First-principles data

formula & space group & method & enthalpy of formation [eV atom⁻¹] \\
\hline
LaSc$_{2}$F$_{3}$At$_{6}$ & Cm & r2SCAN+D3(BJ) & -2.37 \\